Computed values

When tricarbonyl(trimethylenemethane)ruthenium adsorbed on Mo(110) with a (2×1) overlayer of 0.5 ML O in threefold hollow sites (1.12 nm² cell, gas at 10 Pa) is calculated with transition-state theory on r2SCAN+rVV10 (remark: not checked against measurements; a lower, reacted state exists), the log10 of the equilibrium fractional coverage by the intact molecule at 250 °C, ignoring reactions is -5.5.
We ran transition-state theory on optB88-vdW//r2SCAN+rVV10 on the reaction [C4H9S]* + Hf(NMe2)4 → NMe2* + [C4H9S]Hf(NMe2)3 (Hf(NMe2)4 = tetrakis(dimethylamido)hafnium) at a full inhibitor layer of butanethiol (bound by BuSH → C4H9S* + H*; 4.4 per nm²), less one molecule per cell, on bare NiSi(010), in the setting Pnma, whose b is the shortest axis (1.13 nm² cell, gas at 10 Pa) (remark: not checked against measurements; from a constrained structure, not a true saddle; the reference layer relaxed to a lower form; the slab has a lower form; with estimated vibrations) and found that its log10 of the reaction probability at 250 °C is -25.0.